trigonal NbMoN<sub>2</sub> (P-3m1, trigonal), (0001)-plane biaxial strain: -2% | DFT (PBE) | mean density of states in a window of roughly ±0.2 eV centred on E<sub>F</sub>: 0.388 states/eV per atom | ⟨v<sub>F</sub>⟩: 6.135 10⁵ m/s
rhombohedral AgAl (R-3m, rhombohedral), +0.8% [0001] uniaxial strain | PW91 | mean density of states in a window of roughly ±0.2 eV centred on E<sub>F</sub>: 0.335 states/eV per atom | ⟨v<sub>F</sub>⟩: 10.25 10⁵ m/s
rhombohedral Co<sub>3</sub>Au<sub>3</sub>Sn<sub>2</sub> (R3m, rhombohedral) | DFT-LDA | mean density of states in a window of roughly ±0.2 eV centred on E<sub>F</sub>: 0.974 states/eV per atom | DOS spin polarization near E<sub>F</sub>: -48.75 % | maximum site-projected spin moment: 1.426 Bohr magnetons
yuanjiangite (AuSn), -1% [1-100] uniaxial strain | MS2 | mean density of states in a window of roughly ±0.2 eV centred on E<sub>F</sub>: 0.333 states/eV per atom | ⟨v<sub>F</sub>⟩: 11.28 10⁵ m/s
cubic NiCu (Pm-3m, cubic), pressurized to 12 GPa | DFT (PBEsol) (remark: doubtful) | mean density of states in a window of roughly ±0.2 eV centred on E<sub>F</sub>: 1.195 states/eV per atom | DOS spin polarization near E<sub>F</sub>: -44.47 %
hexagonal WSb (P6<sub>3</sub>/mmc, hexagonal) | DFT-LDA (remark: doubtful) | mean density of states in a window of roughly ±0.2 eV centred on E<sub>F</sub>: 0.479 states/eV per atom | ⟨v<sub>F</sub>⟩: 3.778 10⁵ m/s
orthorhombic Ti<sub>2</sub>CN (Pmmn, orthorhombic), +1.6% [010] uniaxial strain | DFT (PBEsol) | mean density of states in a window of roughly ±0.2 eV centred on E<sub>F</sub>: 0.294 states/eV per atom | total energy per atom referenced to zero strain: 3.984 meV atom⁻¹ | stress along the uniaxial loading direction (positive for tension): 8.316 GPa
Sr2HfRuO6 (C2/m) | MS2 | mean density of states in a window of roughly ±0.2 eV centred on E<sub>F</sub>: 0.213 states/eV per atom | DOS spin polarization near E<sub>F</sub>: -99.75 % | maximum site-projected spin moment: 1.435 Bohr magnetons